Simulation summary

The band of the antisymmetric Si-H stretch of SiH2 bonded to C and Si (one mode per cell) at the reacting site after the step Si2H6(g) → Si2H5* + H* (at the two atoms of one dimer (bare Si and bare C)) on adsorbate-free Si(001)-(2x1) (A_cell = 2.4 nm²) was studied in rev-vdW-DF2 (remark: not checked against measurements; the product may have lower forms), where its infrared intensity (per cell, field normal to the surface) equals 0.8 km/mol.
Within PBEsol, the band of the wag of NH2 bonded to Hf and Si (one mode per cell) at the reacting site after the step N-H* + Hf(NEtMe)4 → N-Hf(NEtMe)3* + HNEtMe on alpha-cristobalite SiO2 (101) surface carrying 4.9 × 10¹⁴ NH2/cm² (A_cell = 1.6 nm²) (remark: not checked against measurements; one of several forms of this termination; the product may have lower forms; rough, from few k-points) is found to have an infrared intensity (per cell, summed over both in-plane directions) of 180 km/mol.